Calculated properties

Compound, Symmetry, Theory, Result
6H-CSi, "P63mc, no. 186", r2SCAN, electron Frohlich coupling 0.451; electron polaron binding 55 meV; electron polaron mass 0.59 m_e
open-framework Si (Si24), "Cmcm, no. 63", r2SCAN, electron Frohlich coupling 0.021; electron polaron binding 0.75 meV; electron polaron mass 0.32 m_e
Se2Zr, "P63mc, no. 186", r2SCAN+rVV10 and r2SCAN, electron Frohlich coupling 1.67; electron polaron binding 45 meV; electron polaron mass 1.1 m_e
Br3CdIn, "Pnma, no. 62", r2SCAN+rVV10 and r2SCAN, electron Frohlich coupling 5.05; electron polaron binding 79 meV